First-principles data

r2SCAN+U predicts that trigonal YRhNpO6 in P-31c has a cell volume per atom of 13.3 A^3/atom.

r2SCAN predicts that monoclinic Ca8Mg2Ag in C2/m has a rigidity modulus of 8.8 GPa, a Young's modulus of elasticity of 23.2 GPa, a Poisson's ratio σ of 0.32, a mass per unit volume of 2.03 g/cm³, a modulus of hydrostatic compression of 22.1 GPa and a universal anisotropy factor AU of 0.62.

r2SCAN+rVV10 gives monoclinic Ag(NO3)2 in C2/c a Bader volume averaged over Ag sites of 16.4 Å^3, a Bader volume averaged over N sites of 5.9 Å^3 and a Bader volume averaged over O sites of 14.9 Å^3.

r2SCAN+rVV10 gives monoclinic Tl2ThSe3 in C2/m a hole effective mass at 9° from the c axis of 0.61 m_0, a hole effective mass mh* at 9° from the (100) normal of 0.64 m_0 and an effective mass of holes in the b direction of 0.69 m_0.